Computed values

According to r2SCAN + spin-orbit coupling, electrons in the conduction band of SrBa8B6N12 (Pm-3m) has a highest power factor over relaxation time (300 K) of 11 ×10¹⁰ W/(m K² s), a highest power factor over relaxation time (600 K) of 30 ×10¹⁰ W/(m K² s) and a highest power factor over relaxation time (900 K) of 52 ×10¹⁰ W/(m K² s).
At the r2SCAN + spin-orbit coupling level, electrons in the conduction band of α-PbO2-type GeO2 (Pbcn) shows a highest power factor over relaxation time (300 K) of 2.0 ×10¹⁰ W/(m K² s), a highest power factor over relaxation time (600 K) of 5.7 ×10¹⁰ W/(m K² s) and a highest power factor over relaxation time (900 K) of 10 ×10¹⁰ W/(m K² s).
According to r2SCAN + spin-orbit coupling, holes in OsSi2 (C2/m) (remark: The undoped crystal's own electrons and holes change the coefficient by 10 μV/K or more up to 10²⁰ per cm³ at 300 K, up to 10²⁰ at 600 K and up to 10²¹ at 900 K, and the second set's often at heavier doping and lower temperature too. Those values hang on the overlap, and on giving electrons and holes the same relaxation time. HSE06 gives these bands a gap of 0.24 eV) has a highest power factor over relaxation time (300 K) of 10 ×10¹⁰ W/(m K² s), a highest power factor over relaxation time (600 K) of 25 ×10¹⁰ W/(m K² s) and a highest power factor over relaxation time (900 K) of 38 ×10¹⁰ W/(m K² s).
At the HSE06 + spin-orbit coupling level, electrons in the conduction band of AgLaSrTe2S (Cmcm) shows a highest power factor over relaxation time (with a coefficient of at least 100 microvolt per K, 600 K) of 9.9 ×10¹⁰ W/(m K² s).